DFT results

## β-HfSrS3
r2SCAN shifted to the HSE06 gap results
na(589 nm): 3.01
refractive index n along [010] at λ = 589 nm: 2.99
refractive index nc at 589 nm: 2.95

## Pb2Cs3I2Cl5 [No. 139]
r2SCAN+rVV10 shifted to the HSE06 gap results
ordinary-ray index of refraction at a wavelength of 589 nm: 1.99
refractive index nc at 589 nm: 2.09

## Ti5O9 [No. 1]
r2SCAN+U shifted to the HSE06 gap results
principal index of refraction at λ = 589 nm with vibration direction 36° from c: 2.16
real part of the refractive index at 589 nm with the electric field 36° off the b axis: 2.23
refractive index n at 51° from [100] (λ = 589 nm): 2.41

## AuNaH3 [No. 2]
r2SCAN+rVV10 shifted to the HSE06 gap results
real part of the refractive index at 589 nm with the electric field 26° off the b axis: 2.05
principal index of refraction at λ = 589 nm with vibration direction 52° from c: 2.56
refractive index n at 29° from [100] (λ = 589 nm): 2.89